Calculated properties

Mn2RbCsO3 in Pnma by PBE+U → formation enthalpy -1.63 eV/atom
ZrTiSr2O6 in P4/mmm, under 2 GPa pressure by PBEsol → cell volume per atom 12.7 Å3/atom
AlB2P2As in I-4m2 by PBEsol → compression modulus 124 GPa
VInBa2O6 in P4/mmm by AM05 → mean density of states in a window of roughly ±0.2 eV centred on E_F 0.082 states/eV per atom